First-principles data

C_i near SiO2 on polar-face 4H-SiC (model 3), 1.9 Å inside 4H-SiC at interface 1 with SiO2 (Si face, (0001)), bonds to 1 C plus 2 Si in the +2 charge state and to 4 Si in the -2 charge state; HSE06 (remark: one site in one model; the defect moves or rebonds away from this site; its depth differs with its charge; this method missed its lab check); isotropic C-13 hyperfine coupling of the atom with the most spin (charge state -1) 58.9 MHz